First-principles data

At the RPBE on rescaled r2SCAN geometries level, the substitutional-interstitial Ir-H pair (Ir on the Cu site) in copper (space group Fm-3m, #225) (supercell with 108 lattice sites) (remark: not checked against measurements) shows a binding energy (most stable structure identified, positive for attraction and negative for repulsion) of 0.196 eV.
At the RPBE on rescaled r2SCAN geometries level, the O-P pair (interstitial O and P on Ru's site) in Ru (space group P63/mmc) (96-site supercell, 3.31 Å apart, sharing no host neighbours, O beside 4 Ru) (remark: not checked against measurements) shows a binding energy Eb (positive values indicate an attractive interaction) of 0.069 eV.
At the RPBE on rescaled r2SCAN geometries level, the F-O pair (F off-centre on a vacant Ir site and O off-centre on a vacant Ir site) in Ir (space group Fm-3m) (108-site supercell, 2.56 Å apart, on lattice sites 2.72 Å apart, sharing no host neighbours, F beside 2 Ir, O beside 3 Ir) (remark: the same calculation in r2SCAN missed its lab check on indium's pairs in Cu and Ag; may include binding to the vacancies beside the guests; the interaction reaches far, so further shells and periodic images may matter) shows a binding energy Eb (positive values indicate an attractive interaction) of 1.323 eV.
At the r2SCAN level, the C_i–P_Mo defect pair in molybdenum (space group Im-3m, #229) (pair at 2.76 Å in a cell of 108 lattice sites, no bridging host atoms, 5 Mo in the first shell of C) (remark: not checked against measurements; the interaction reaches far, so further shells and periodic images may matter) shows a binding energy Eb (positive values indicate an attractive interaction) of -0.514 eV.